First-principles data

| Compound | Method | Remark | Result |
|---|---|---|---|
| AlO1.29N0.14/GaN heterojunction | dielectric-dependent PBE0 | a learned potential made the glass | theoretical insulator gap 6.48 eV |
| film of Au(111) on YCrO3(100) | r²SCAN+rVV10 | this method failed a lab check: work of separation | work of separation 1.01 J/m² |
| bilayer with SrFI on top of PtSSe | r²SCAN+rVV10 with HSE06 band edges | this method failed a lab check: barrier for holes | hole barrier from the lower sheet into the upper 1.23 eV |
| film of c-BN(110) on Ge(110), lattice match 4 | r²SCAN+rVV10 | - | work of separation 0.566 J/m²; shortest distance across 1.94 Å; interface dipole 0.304 eV |
| film of Bi(0001) on TlBr(110) | r²SCAN+rVV10 | - | shortest distance across 3.41 Å; interface dipole -0.0962 eV |
| film of cubic GeTe(100) on Ge(110), lattice match 3 | r²SCAN+rVV10 | - | work of separation 1.21 J/m²; shortest distance across 2.52 Å; interface dipole -0.601 eV |
| Fm-3m LaP(100) on Fm-3m GeTe(100), fit 2 | r²SCAN+rVV10 | - | work of separation 0.753 J/m²; shortest distance across 2.46 Å; interface dipole -0.961 eV |
| film of monoclinic MoO2(10-1) on KNdS2(10-14) | r²SCAN+rVV10 | - | shortest distance across 2.31 Å; interface dipole 0.269 eV |